Calculations on Ta2ScLuO8 (space group P2) (under biaxial strain of -2.25% in the (001) plane) with PBEsol yield a lattice constant a of 4.779 Å, a lattice constant b of 5.550 Å, a lattice constant c of 5.236 Å, a density of 8.500 g/cm³, a mean distance to the nearest neighbour of 1.954 Å and a shortest distance from Sc to its first shell of neighbours of 2.087 Å.
With LDA, we obtain for AlTa3ZrC5 (space group R3m) (uniaxial strain ε = -2.25% along [0001]) a lattice constant a of 3.153 Å, a lattice constant c of 37.46 Å, a density of 11.14 g/cm³, a mean distance to the nearest neighbour of 2.196 Å, a shortest distance from Ta to its first shell of neighbours of 2.185 Å and a longest distance from Ta to its first shell of neighbours of 2.209 Å.
With PBEsol, we obtain for fcc Cu a lattice constant a of 3.568 Å, a density of 9.296 g/cm³ and a mean distance to the nearest neighbour of 2.523 Å. In experiments on it, a = 3.62 Å (fcc) and the density is 8940 kg/m³ (annealed).
With PBE, we obtain for RuTiSr2O6 (space group P4/mmm) (under biaxial strain of -3% in the (001) plane) a lattice constant a of 5.446 Å, a lattice constant c of 3.979 Å, a density of 5.913 g/cm³, a mean distance to the nearest neighbour of 2.090 Å, a shortest distance from Ru to its first shell of neighbours of 1.943 Å and a longest distance from Ru to its first shell of neighbours of 1.990 Å.
Calculations on ZnHg2Te3 (space group Imm2) (uniaxial strain ε = +3% along [010]) with PBE yield a lattice constant a of 4.594 Å, a lattice constant b of 14.17 Å, a lattice constant c of 6.380 Å, a density of 6.790 g/cm³, a mean distance to the nearest neighbour of 2.760 Å and a shortest distance from Te to its first shell of neighbours of 2.698 Å.
Calculations on TaAsCl (space group R3m) (under 2 GPa) with PBE+D3(BJ) yield a lattice constant a of 3.062 Å, a lattice constant c of 41.22 Å, a density of 8.672 g/cm³, a mean distance to the nearest neighbour of 2.608 Å, a shortest distance from Cl to its first shell of neighbours of 2.520 Å and a longest distance from Cl to its first shell of neighbours of 2.520 Å.
Calculations on ordered WS0.5Se1.5 (space group P3m1) (uniaxial strain ε = +0.75% along [1-100]) with r2SCAN+D3(BJ) yield a lattice constant a of 3.281 Å, a lattice constant c of 12.89 Å, a density of 8.838 g/cm³, a mean distance to the nearest neighbour of 2.488 Å, a shortest distance from W to its first shell of neighbours of 2.419 Å and a longest distance from W to its first shell of neighbours of 2.535 Å.
With PBEsol, we obtain for SnC (space group P6_3mc) (uniaxial strain ε = -3% along [1-100]) a lattice constant a of 3.481 Å, a lattice constant c of 11.65 Å, a density of 6.961 g/cm³, a mean distance to the nearest neighbour of 2.151 Å, a shortest distance from Sn to its first shell of neighbours of 2.150 Å and a longest distance from Sn to its first shell of neighbours of 2.177 Å.